Calculations on CoNiSb₆ [#12] with GGA-PBEsol yield a calculated bandgap of 0.00 eV. With DFT-LDA, we obtain for RbCdBr3 [P63mc] (remark: doubtful) a hole eff. mass (directional harmonic avg.) of 0.768 m₀. Calculations on In8TeS3Se4 [P3m1] (+2% uniaxial strain along [1-100], other dimensions held) with r2SCAN+D3(BJ) yield an energy relative to the unstrained structure of 2.458 meV per atom and a σ_uniaxial (tensile > 0) of 1.377 GPa. Calculations on a nanosheet of TiVSe₂Te₂ with GGA-PBEsol yield a total magnetic moment per atom of 0.21 μB per atom. Calculations on Cs3NiF6 [P-1] with PBE+U yield a unit-cell edge length a of 6.610 Å, a cell parameter along the b axis of 6.613 Å and a lattice constant c of 6.764 Å. Calculations on SrLaGaO₄ [#107] ((110) biaxial strain, ε = +0.5%) with HSE06@PBE yield a calculated bandgap of 5.24 eV. Calculations on In₂AuSb₃ [#9] with PET-OMat-S (machine-learned potential) yield a ΔEf of 0.00 eV/atom. With PBE+U, we obtain for Mg₂CrBiO₆ [#63] a unit-cell edge length a of 8.018 Å, a cell parameter along the b axis of 12.55 Å and a lattice constant c of 5.461 Å. With GFN1-xTB (tight binding), we obtain for PbGe₂Si₅ [#160] (remark: without LO-TO splitting) a highest-frequency Γ mode without LO–TO splitting of 443 cm⁻¹. Calculations on MnPtNi₆ [#123] with GGA-PBEsol yield a density of states within about 0.2 eV of the Fermi energy of 1.506 states/eV per atom, a spin polarization near the Fermi level of -45.36 % and a max. atomic spin moment ms of 3.228 μ_B. With GGA-PBE, we obtain for a nanosheet of ZrSeTe a density of states within about 0.2 eV of the Fermi energy of 0.212 states/eV per atom. With GGA-PBEsol, we obtain for LuNbO₄ [#4] (remark: doubtful) a hole eff. mass (directional harmonic avg.) of 2.174 m₀. Calculations on MgTiGeO₅ [#38] ((010) biaxial strain, ε = +2.4%) with HSEsol yield a calculated bandgap of 4.34 eV. With PET-OMat-S (machine-learned potential), we obtain for Ge₂Bi₂Te₅ [#8] ((100) biaxial strain, ε = +1%) an energy relative to the unstrained structure of 1.522 meV per atom and a mean biaxial stress (tension positive) of 0.687 GPa. With WC, we obtain for Fe3Ag [Pm-3m] (remark: doubtful) an avg. Fermi velocity vF of 2.927 10⁵ m/s. With GGA-PBE, we obtain for ordered Ge₀.₅Si₂.₅N₄ [#82] (+2.25% biaxial strain in (100), no Poisson relaxation) a calculated bandgap of 3.13 eV. With GGA-PBE, we obtain for VS2 [Pa-3] (+2% biaxial strain in the (001) plane) (remark: doubtful) a density of states within about 0.4 eV of the Fermi energy of 0.927 states/eV per atom and a spin polarization near the Fermi level of 53.13 %. Calculations on Mo4S3Se4Te [P3m1] with GFN1-xTB (tight binding) (remark: doubtful: it relaxed to a cell whose proportions differ from the given one's by over 8%) yield a hole eff. mass (directional harmonic avg.) of 1.191 m₀, a G_Hill of 25.59 GPa, a Young's modulus (Voigt–Reuss–Hill average) of 65.85 GPa, a second-order elastic constant C11 of 136.9 GPa and a second-order elastic constant C12 of 25.26 GPa. With PW91, we obtain for ordered Hg₀.₅Zn₀.₅S₀.₇₅Se₀.₂₅ [#156] ((11-20) biaxial strain, ε = -1.2%) a calculated bandgap of 0.00 eV. Calculations on CsCl-type LuAu ((111) biaxial strain, ε = -2%) with revPBE+D3(BJ)+SOC yield a density of states within about 0.2 eV of the Fermi energy of 0.491 states/eV per atom and an avg. Fermi velocity vF of 6.783 10⁵ m/s. Calculations on Sc2Ta2GaAs [F222] (-1.6% biaxial strain in the (010) plane) with GGA-PBE yield a maximum first-shell As–neighbour separation r_max of 2.763 Å and a strain perpendicular to the (010) plane of 1.163 %. Calculations on CrPb2O5 [C2/m] (+1.6% uniaxial strain along [100], other dimensions held) with GGA-PBEsol (remark: without LO-TO splitting) yield a highest-frequency Γ mode without LO–TO splitting of 887 cm⁻¹. Calculations on a nanosheet of H₂MnO₂ (in-plane strain: +1%, biaxial) with HSE yield an ionisation energy of 3.30 eV. With rev-vdW-DF2, we obtain for W₂PtSe₂Te₄ [#156] a calculated bandgap of 0.00 eV.